Formula & Space group & Theory & Mean atomic volume [Å3/atom] \\
\hline
Cr5 Ta3 & P4/mmm & DFT-r2SCAN & 13.9 \\